First-principles data

At the r2SCAN level, LaPd5Ag2 (I4/mmm, no. 139) shows a 400–700 nm absorption cross section per volume of a sphere in water in the small-particle limit of 16 μm²/μm³ and a 700–1350 nm absorption cross section per volume of a sphere in water in the small-particle limit of 4.2 μm²/μm³.

At the r2SCAN level, YRuGe (I4/mmm, no. 139) shows a 400–700 nm absorption cross section per volume of a sphere in water in the small-particle limit of 13 μm²/μm³ and a 700–1350 nm absorption cross section per volume of a sphere in water in the small-particle limit of 4.0 μm²/μm³.

According to r2SCAN, NiAs-type FeN (P63/mmc) has a 400–700 nm absorption cross section per volume of a sphere in water in the small-particle limit of 17 μm²/μm³ and a 700–1350 nm absorption cross section per volume of a sphere in water in the small-particle limit of 4.4 μm²/μm³.

According to r2SCAN, SrZnAl3 (I-4m2, no. 119) has a 400–700 nm absorption cross section per volume of a sphere in water in the small-particle limit of 9.8 μm²/μm³ and a 700–1350 nm absorption cross section per volume of a sphere in water in the small-particle limit of 5.5 μm²/μm³.

At the r2SCAN level, Cr5Rh (Cmmm, no. 65) shows a 400–700 nm absorption cross section per volume of a sphere in water in the small-particle limit of 11 μm²/μm³ and a 700–1350 nm absorption cross section per volume of a sphere in water in the small-particle limit of 3.9 μm²/μm³.

At the r2SCAN level, MgCoGe2 (Cmcm) shows a 400–700 nm absorption cross section per volume of a sphere in water in the small-particle limit of 10 μm²/μm³ and a 700–1350 nm absorption cross section per volume of a sphere in water in the small-particle limit of 4.5 μm²/μm³.

At the r2SCAN level, Ti2WSn (P4/mmm, no. 123) shows a 400–700 nm absorption cross section per volume of a sphere in water in the small-particle limit of 11 μm²/μm³ and a 700–1350 nm absorption cross section per volume of a sphere in water in the small-particle limit of 3.7 μm²/μm³.

According to r2SCAN, ThFe2Si2 (I4/mmm) has a 400–700 nm absorption cross section per volume of a sphere in water in the small-particle limit of 15 μm²/μm³ and a 700–1350 nm absorption cross section per volume of a sphere in water in the small-particle limit of 5.2 μm²/μm³.